{"compound": "monoclinic MgZnGeSi₂O₈", "space_group": "#8", "method": "DFT-r2SCAN", "E_mix (ref. Zn₂GeSi₂O₈ and Mg₂GeSi₂O₈, both C2/m) [meV atom⁻¹]": 0.381}